DFT results

We ran r2SCAN+rVV10 on CsSnSb (space group P63mc) and found that its m_h* (ab plane) is 0.62 m_0 and its c-axis hole mass m_h,c is 0.15 m_0.
When KScP2O7 (potassium scandium diphosphate) (space group P21/c, #14) is calculated with DFT (r2SCAN), the hole effective mass at 6° from the c* axis is 3.6 m_0, the m_h* (∥ b) is 7.6 m_0 and the m_h at 6° to [100] is 15 m_0.